Simulation summary

Ca5Ga2As6 [#55], at 2 GPa | HSE06@PBE | calculated minimum direct band gap: 0.748 eV